r2SCAN + Landauer transport gives Sn at the Σ3(111)[1-10] symmetric tilt CTB of fcc Rh (substitutional solute on the Rh site, 3.2 atoms nm⁻²) (remark: this method missed its lab check on pure metals' clean boundaries; the solute hardly binds there; the solute's site lies off the boundary plane; may not be converged) a specific resistance added to the clean boundary's of 0.227 fΩ m², a specific resistance of 0.300 fΩ m², a mean electron reflection probability of 39.9 % and a Landauer conductance per area of 1.330 ×10¹⁵ S/m².